Simulation summary

crystal, space group, system, theory, result
cubic antiperovskite La3AlN, -, "neutral aluminum vacancy defect (Vac_Al), Al-rich", r²SCAN+rVV10, formation energy before geometry optimization 3.11 eV
Sr4P2Se, Fd-3m, "neutral strontium vacancy defect (Vac_Sr), Sr-rich", r²SCAN+rVV10, formation energy before geometry optimization 5.55 eV; change in total magnetization 2 μ_B
ErIrGa, Pnma, "neutral iridium vacancy defect (Vac_Ir), Ir-rich", r²SCAN, formation energy before geometry optimization 2.19 eV; change in total magnetization ΔM (4f moments not counted) 0.0 μ_B
Sr2Al6O11, Pnnm, "neutral strontium vacancy defect (Vac_Sr), site 4g at 0.04 0.15 0, Sr-rich", r²SCAN, formation energy before geometry optimization 11.41 eV
D022 TiAl3, -, "neutral titanium vacancy defect (Vac_Ti), Ti-rich", r²SCAN, formation energy before geometry optimization 2.90 eV; change in total magnetization 0.0 μ_B
CuHg2AlS4, I-4, "neutral Al vacancy, Al-rich", r²SCAN, formation energy before geometry optimization 5.50 eV
Zr5CuSn3, P63/mcm, "neutral copper vacancy defect (Vac_Cu), Cu-rich", r²SCAN, formation energy before geometry optimization 0.61 eV; change in total magnetization 0.0 μ_B
Zr3Al3N, Fd-3m, "neutral aluminum vacancy defect (Vac_Al), site 16c at 0 0 0, Al-rich", r²SCAN, formation energy before geometry optimization 2.31 eV; change in total magnetization 0.0 μ_B